DFT results

According to RPBE//r2SCAN+rVV10, the reaction O-Si(SiCl3)(OH)2* + H2O → O-Si(OH)3* + SiHCl3 (co-reactant's ligand exchange; following O-H* + Si2Cl6 → O-Si(SiCl3)Cl2* + HCl and then O-Si(SiCl3)Cl2* + H2O → O-Si(SiCl3)Cl(OH)* + HCl and then O-Si(SiCl3)Cl(OH)* + H2O → O-Si(SiCl3)(OH)2* + HCl; the grafted Si is bonded to one O of the surface; SiCl3 = trichlorosilyl) on hydroxylated α-cristobalite SiO$_2$(101) (single silanols, 4.9 OH/nm²) (1.63 nm² surface cell) (remark: r2SCAN+rVV10 missed its lab check on barriers; a higher saddle may lie on the way) has an E(TS) − E(adsorbed reactants) of 1.58 eV, an E(TS) − E(separated reactants) of 1.14 eV and an activation barrier for the reverse reaction, starting from the adsorbed products of 1.95 eV.